KNa3H4 (I4/mmm); r2SCAN+SOC; Eg (r2SCAN+SOC): 3.53 eV
CaCuScTe3 (Cmcm); r2SCAN+SOC; Eg (r2SCAN+SOC): 0.23 eV
Ag2SeF6 (C2/m); r2SCAN+SOC; Eg (r2SCAN+SOC): 2.70 eV
NaGaSbH (P3m1); r2SCAN+SOC; Eg (r2SCAN+SOC): 1.01 eV
CsIBr6 (C2/m); r2SCAN+SOC; Eg (r2SCAN+SOC): 1.09 eV
Bi4(P2Se6)3 (P-1); r2SCAN+SOC; Eg (r2SCAN+SOC): 1.26 eV
KLiHg2Cl6 (R-3); r2SCAN+SOC; Eg (r2SCAN+SOC): 3.03 eV
K2MgGeSe4 (I-42m); r2SCAN+SOC; Eg (r2SCAN+SOC): 2.25 eV
BaSn3S4 (Cmcm); r2SCAN+SOC; Eg (r2SCAN+SOC): 0.33 eV
Bi2ZnTiO6 (P4mm); r2SCAN+SOC; Eg (r2SCAN+SOC): 0.96 eV
Sr2H2IBr (P4mm); r2SCAN+SOC; Eg (r2SCAN+SOC): 3.91 eV
SrS3 (P-421m); r2SCAN+SOC; Eg (r2SCAN+SOC): 1.86 eV
InS (C2/m); r2SCAN+SOC; Eg (r2SCAN+SOC): 1.41 eV; vs lab value: InS (β, orthorhombic, Pnnm): band gap 2.07 eV (indirect)
Rb3K2NaBr6 (C2/m); r2SCAN+SOC; Eg (r2SCAN+SOC): 4.79 eV
TlAc(SeO4)2 (C2/m); r2SCAN+SOC; Eg (r2SCAN+SOC): 4.44 eV
LiZn2ReN4 (Pmn21); r2SCAN+SOC; Eg (r2SCAN+SOC): 2.18 eV